Simulation summary

With r2SCAN, we obtain for LuNi2Be3 (P6/mmm) an enthalpy of formation of -0.38 eV/atom.
With r2SCANh, we obtain for chalcopyrite zinc germanium nitride an enthalpy of formation of -0.35 eV/atom.